First-principles data

Task: estimate the MACE-MPA-0 (machine-learned potential) result for trigonal GaAlCO [P3m1, no. 156] (remark: doubtful: it relaxed to a cell whose proportions differ from the given one's by over 8%).
Answer: volume 12.3 Å³/atom

Task: estimate the PET-OMat-S (machine-learned potential) result for orthorhombic TiRhAl2 [Pmc21, no. 26].
Answer: energy of formation -0.61 eV/atom